Computed values

When ZrNbMn4 [P-3m1] is calculated with GGA-PBEsol, the density of states within about 0.4 eV of the Fermi level is 1.413 states/eV per atom, the spin polarisation near the Fermi level is 2.08 %, the shear modulus (Hill average) is 57.92 GPa, the Young's modulus (Hill average) is 159.9 GPa, the elastic constant C11 is 300.5 GPa and the elastic constant C12 is 201.9 GPa.
When V2FeS4 [C2/m] is calculated with PBEsol+SOC, the density of states within about 0.4 eV of the Fermi level is 0.864 states/eV per atom, the largest spin moment on one atom is 2.530 μB and the largest orbital moment on one atom, in size is 0.079 μB.
We ran HISS on IrPtCuAl [F-43m] (remark: doubtful) and found that its density of states within about 0.4 eV of the Fermi level is 0.227 states/eV per atom.
We ran DFT-LDA on PtSeTe [P3m1] and found that its density of states within about 0.4 eV of the Fermi level is 0.346 states/eV per atom.
When the Hf_Sr defect (14-fold site) in Sr3Pd [Cmcm] (sublattice concentration 1/18) is calculated with SCAN+rVV10, the density of states within about 0.4 eV of the Fermi level is 0.831 states/eV per atom.
When the neutral Sc_i defect in Sc3Ge2 [R-3] (supercell size: 30 atoms) is calculated with r2SCAN+rVV10, the density of states within about 0.4 eV of the Fermi level is 0.710 states/eV per atom.
We ran HSE on the neutral Ni_Gd defect in GdNi2O4 [I41/a] (supercell size: 28 atoms) (remark: doubtful: the cells may be in different spin or electronic states, so their differences needn't come from the stated change) and found that its density of states within about 0.4 eV of the Fermi level is 0.019 states/eV per atom.
We ran GGA-PBEsol on the Zr_Hf defect in HfTaN2 [P-3m1] (sublattice concentration 1/9) and found that its density of states within about 0.4 eV of the Fermi level is 0.411 states/eV per atom.
When CaMg6Cu6 [C2/m] is calculated with DFT-LDA, the density of states within about 0.4 eV of the Fermi level is 0.406 states/eV per atom.
When V4Ga2BC [Pm] is calculated with DFT-LDA, the density of states within about 0.4 eV of the Fermi level is 0.521 states/eV per atom.
We ran LAK on TaTi3C4 [Pm-3m] and found that its density of states within about 0.4 eV of the Fermi level is 0.224 states/eV per atom.
We ran TM on the Bi_Si defect (6-fold site) in ScIr6Si4 [P-6m2] (sublattice concentration 1/12) and found that its density of states within about 0.4 eV of the Fermi level is 0.368 states/eV per atom.
When Ti2NbCN2 [I4mm] is calculated with r2SCAN+rVV10, the density of states within about 0.4 eV of the Fermi level is 0.336 states/eV per atom.
We ran HSE on the Sn_Mg defect in SrMgIn2Al [I-4m2] (sublattice concentration 1/5) and found that its density of states within about 0.4 eV of the Fermi level is 0.253 states/eV per atom.
We ran HSE on Hf2Zr3N4 [P-3m1] and found that its density of states within about 0.4 eV of the Fermi level is 0.332 states/eV per atom.
When the Si_Mn defect in C38-type MnAlGe (12.5% Si-doped) is calculated with HISS, the density of states within about 0.4 eV of the Fermi level is 0.212 states/eV per atom, the spin polarisation near the Fermi level is -18.60 %, the net spin moment of the cell is 18.06 μB and the largest spin moment on one atom is 3.404 μB.
When a neutral Rh vacancy in RhCo2 [Fd-3m] (24-atom cell) is calculated with optPBE-vdW, the density of states within about 0.4 eV of the Fermi level is 1.216 states/eV per atom, the spin polarisation near the Fermi level is -62.22 %, the net spin moment of the cell is 35.05 μB and the largest spin moment on one atom is 1.823 μB.
We ran r²SCAN on the Zn_Mg defect in Mg3Co4Si4 [I-43m] (sublattice concentration 1/12) and found that its density of states within about 0.4 eV of the Fermi level is 0.399 states/eV per atom.
We ran r2SCAN+rVV10 on the Ga_Zn defect (14-fold site) in LaPd4Zn8 [C2/m] (sublattice concentration 1/16) and found that its density of states within about 0.4 eV of the Fermi level is 0.418 states/eV per atom.
When V4AuAlB2 [Amm2] is calculated with DFT-LDA, the density of states within about 0.4 eV of the Fermi level is 0.589 states/eV per atom.
When the neutral V_Co defect in SrCoSi [P4/nmm] (supercell size: 24 atoms) is calculated with DFT-LDA, the density of states within about 0.4 eV of the Fermi level is 0.709 states/eV per atom.
We ran BEEF-vdW on Ge6Si5C3 [Cm] and found that its density of states within about 0.4 eV of the Fermi level is 0.059 states/eV per atom.
When the Ag_Mg defect in SrMg2PtGe [I4mm] (sublattice concentration 1/10) is calculated with HSE, the density of states within about 0.4 eV of the Fermi level is 0.355 states/eV per atom.
We ran HSE on SrRuIrGa2 [I-4m2] and found that its density of states within about 0.4 eV of the Fermi level is 0.565 states/eV per atom.